DFT results

Task: estimate the SevenNet-0 (machine-learned potential) result for a tin substitutional on arsenic (site 1 of 2) in In3As2Sb (P63mc) (1/12 substitution).
Answer: substitutional energy 0.6 eV

Q: What does LDA give for a gallium substitutional on yttrium in YAlN2 (Pna21) (1/8 substitution) (remark: doubtful: it includes the strain energy of another functional's geometry)?
A: The substitutional energy is 2.3 eV.

Q: What does SG4 give for a cadmium substitutional on magnesium in CaMg2Y3 (P4/mmm) (1/8 substitution) (remark: doubtful: it includes the strain energy of another functional's geometry)?
A: The substitutional energy is -0.5 eV.

Q: What does MACE-MPA-0 (machine-learned potential) give for an aluminum substitutional on gallium in FeCo2Ga (Fm-3m) (1/8 substitution)?
A: The substitutional energy is -0.4 eV.